Calculations on a PdLaSb2(100) slab (P4/nmm, #129) (film thickness 6.7 Å) with HSEsol yield a DOS near E_F (about ±0.2 eV) of 0.581 states/eV per atom. Calculations on a (010) film of TiCoAl4 (about 10 Å thick (on the ordered crystal's own axes), with Pt for the outermost Al) with r²SCAN yield a DOS near E_F (about ±0.2 eV) of 0.658 states/eV per atom.